Crystal, Symmetry, Theory, Longitudinal sound velocity vl (polycrystalline) [km/s], Polycrystalline shear wave velocity [km/s], ΘD (elastic) [K]
orthorhombic MgIrZn, Amm2, PBEsol, 4.615, 2.467, 336.6